crystal; space group; theory; remark; E_form [eV atom⁻¹]; experiment
Mn₃MoO₈; P2/m; LDA; doubtful: it includes the strain energy of another functional's geometry; -2.09; -
Al₃BN₄; Pm; PET-MAD-S 1.6 (machine-learned potential); -; -1.36; -
FeGa₂; P4/mmm; MACE-MPA-0 (machine-learned potential); -; -0.14; -
MoSe₄Ti; P-3m1; rev-vdW-DF2; -; -0.79; -
CoHgOSe; P3m1; GGA-PBEsol; not the ground state; -0.28; -
Co₄La₃Si₄; Immm; GGA-PBE; -; -0.63; -
Ag₂KPS₄; I-42m; GGA-PBE; -; -0.48; -
PbGeP2; R3m; rev-vdW-DF2; -; 0.14; -
C₇Sn; P-43m; PBE+D3(BJ); -; 1.30; -
Hg₂Mg₃Te₆Zn; P3m1; GGA-PBE; -; -0.57; -
cubic calcium titanium trioxide; Pm-3m; GGA-PBE; -; -3.10; CaTiO3 (Pnma): formation enthalpy -1660.6 kJ/mol (298 K)
Mo₂ReS₈Sn; P3m1; PBE+D3(BJ); -; -0.60; -